Calculated properties

We ran r2SCAN+rVV10 on the reaction Hf(NEtMe)4 → C12H31HfN4* + H* (by C-H scission; Hf(NEtMe)4 = tetrakis(ethylmethylamido)hafnium) at a full inhibitor layer of acetic acid (bound by AcOH → C2H3O2* + ½ H2; 6.7 per nm²), less one molecule per cell, on Cu(111) (clean surface) (supercell area of 1.48 nm²) (remark: not checked against measurements; an unconfirmed saddle; the inhibitors move aside, over an unknown barrier) and found that its saddle-point energy relative to the isolated reactants is 0.60 eV, its activation energy Ea referenced to the adsorbed state is 1.39 eV and its shift of the transition-state energy by the inhibitor, inhibited less uninhibited surface, each at its best site is 1.93 eV. When the reaction N-H* + HfCp(NMe2)3 → N-Hf(C5H5)(NMe2)2* + HNMe2 (HfCp(NMe2)3 = (cyclopentadienyl)tris(dimethylamido)hafnium) at a full inhibitor layer of acetylacetone (enol) (bound by Hacac + NH2* → C5H7O2* + NH3; 3.4 per nm²) on amorphous Si3N4 with 4.3 NH2 and 4.3 NH per 100 Å² of surface (supercell area of 1.16 nm²) is calculated with rev-vdW-DF2//r2SCAN+rVV10 (remark: not checked against measurements; from a constrained structure, not a true saddle; its edge-sharing tetrahedra may be unusually reactive; one patch of a glass that a learned potential made; the slab has a lower form), the saddle-point energy relative to the isolated reactants is 7.37 eV, the activation energy Ea referenced to the adsorbed state is 7.93 eV and the shift of the transition-state energy by the inhibitor, inhibited less uninhibited surface, each at its best site is 7.67 eV. When the etch step (*O)3SiF + HF(g) + HF(g) → (*O)2SiF2 + *OH + HF(g) (HF breaking the Si-O back bond, with a second HF as the proton's relay) on a-SiO2 (1.4 free OH nm⁻²) (Si site with initial bond lengths Si-F 1.58 Å and Si-O 1.62, 1.64, 1.66 Å, breaking the 1.66 Å bond, 1.45 nm² cell) is calculated with HSE06-D3(BJ)//r2SCAN+rVV10 (remark: r2SCAN+rVV10 missed its lab check on barriers; one patch of a glass that a learned potential made; one site of one small amorphous model; the surface is metastable, as it has a lower form), the ΔETS vs. isolated reactants is -0.09 eV and the transition-state energy relative to the adsorbed products is 2.06 eV. We ran HSE06-D3(BJ)//r2SCAN+rVV10 on the reaction O-H* + Ru(EtCp)2 → O-Ru(EtCp)* + EtCpH (Ru(EtCp)2 = bis(ethylcyclopentadienyl)ruthenium) at a full inhibitor layer of ethanol (bound by EtOH + OH* → C2H5O* + H2O; 4.5 per nm²), less one molecule per cell, on hydroxylated monoclinic ZrO2(-111), with 4.5 bridging OH per nm² (1.33 nm² cell) (remark: not checked against measurements) and found that its saddle-point energy relative to the isolated reactants is 1.48 eV, its activation energy Ea referenced to the adsorbed state is 2.49 eV, its shift of the transition-state energy by the inhibitor, inhibited less uninhibited surface, each at its best site is 0.70 eV, its reaction energy from the separated reactants to the adsorbed products is 0.95 eV and its overall energy change of reaction from isolated reactants to isolated products is 1.95 eV. When the reaction O-H* + MoO2Cl2 → O-MoO2Cl* + HCl at a full inhibitor layer of chlorotrimethylsilane (bound by SiMe3Cl + H* → SiC3H9* + HCl; 2.7 per nm²) on amorphous Al2O3 film surface with an areal OH density of 7.2/nm² (supercell area of 1.11 nm²) is calculated with optB88-vdW//r2SCAN+rVV10 (remark: not checked against measurements; one patch of a glass that a learned potential made; the slab has a lower form), the saddle-point energy relative to the isolated reactants is 0.14 eV, the activation energy Ea referenced to the adsorbed state is 0.85 eV, the reaction energy from the separated reactants to the adsorbed products is -0.43 eV and the overall energy change of reaction from isolated reactants to isolated products is -0.21 eV. When the reaction O-H* + Ru(tmm)(CO)3 → O-Ru(CO)3(tmm·H)* (Ru(tmm)(CO)3 = tricarbonyl(trimethylenemethane)ruthenium) at a full inhibitor layer of acetylacetone (enol) (bound by Hacac + OH* → C5H7O2* + H2O; 2.0 per nm²), less one molecule per cell, on amorphous TiO2 with 4.1 OH per nm² (1.46 nm² cell) is calculated with ωB97M-V//r2SCAN+rVV10 (remark: not checked against measurements; one patch of a glass that a learned potential made), the saddle-point energy relative to the isolated reactants is 0.28 eV, the activation energy Ea referenced to the adsorbed state is 1.13 eV and the reaction energy from the separated reactants to the adsorbed products is -0.68 eV. We ran r2SCAN+rVV10 on the reaction [C4H4S]* + Ru(tmm)(CO)3 → [C4H4S]Ru(tmm)(CO)2* + CO (Ru(tmm)(CO)3 = tricarbonyl(trimethylenemethane)ruthenium) at a full inhibitor layer of thiophene (bound by thiophene → C4H4S*; 2.5 per nm²), less one molecule per cell, on bare Ru(0001) (1.57 nm² cell) (remark: not checked against measurements; the top may be a constrained point on the way into the layer) and found that its saddle-point energy relative to the isolated reactants is -0.52 eV. We ran rev-vdW-DF2//r2SCAN+rVV10 on the reaction C4H11OSi* + H2 → SiMe3(OMe) + H* at a full inhibitor layer of methoxytrimethylsilane (bound by SiMe3(OMe) → SiC4H11O* + ½ H2; 2.6 per nm²) on Mo(110) (clean surface) (supercell area of 1.54 nm²) (remark: r2SCAN+rVV10 missed its lab check on layers' densities and losses; a barrierless path may exist; a higher saddle may lie on the way; a lower path may exist; the saddle covers only part of the step) and found that its saddle-point energy relative to the isolated reactants is 0.17 eV and its largest barrier from a minimum on the path itself is 1.60 eV. We ran ωB97M-V//r2SCAN+rVV10 on the reaction O-H* + HfI4 → O-HfI3* + HI at a full inhibitor layer of (dimethylamino)trimethylsilane (bound by SiMe3(NMe2) + H* → SiC3H9* + C2H7N; 2.5 per nm²) on amorphous HfO2 film surface with an areal OH density of 6.7/nm² (supercell area of 1.19 nm²) (remark: not checked against measurements; one patch of a glass that a learned potential made) and found that its saddle-point energy relative to the isolated reactants is 0.02 eV, its activation energy Ea referenced to the adsorbed state is 1.48 eV, its shift of the transition-state energy by the inhibitor, inhibited less uninhibited surface, each at its best site is 2.28 eV, its reaction energy from the separated reactants to the adsorbed products is -1.39 eV and its overall energy change of reaction from isolated reactants to isolated products is -1.08 eV. We ran rev-vdW-DF2//r2SCAN+rVV10 on the reaction WF6 → WF5* + F* at a full inhibitor layer of bis(dimethylamino)dimethylsilane (bound by SiMe2(NMe2)2 → SiC4H12N* + C2H6N*; 1.1 per nm²) on bare TiN(100) (1.78 nm² cell) (remark: not checked against measurements) and found that its saddle-point energy relative to the isolated reactants is -1.99 eV, its activation energy Ea referenced to the adsorbed state is 0.69 eV, its shift of the transition-state energy by the inhibitor, inhibited less uninhibited surface, each at its best site is 0.37 eV and its reaction energy from the separated reactants to the adsorbed products is -3.67 eV. When the reaction [C7H5O]* + Mo(CO)6 → [C7H5O]Mo(CO)5* + CO at a full inhibitor layer of benzaldehyde (bound by benzaldehyde → C7H5O* + ½ H2; 2.0 per nm²) on bare W(110) (1.48 nm² cell) is calculated with optB88-vdW//r2SCAN+rVV10 (remark: not checked against measurements), the saddle-point energy relative to the isolated reactants is 0.81 eV, the activation energy Ea referenced to the adsorbed state is 1.30 eV, the reaction energy from the separated reactants to the adsorbed products is 0.13 eV and the overall energy change of reaction from isolated reactants to isolated products is 0.35 eV.